Calculated properties

Q: What does AK13 give for BiNa₂SeTe₃Y (Pm, No. 6)?
A: The relative permittivity ε_r (electronic contribution, averaged over directions) is 6.990 and the static refractive index n(0) averaged over directions is 2.644.

Q: What does DFT-r2SCAN give for KVOBr3Cl (P1) (-0.75% biaxial strain in the (001) plane) (remark: doubtful)?
A: The relative permittivity ε_r (electronic contribution, averaged over directions) is 4.105 and the static refractive index n(0) averaged over directions is 2.026.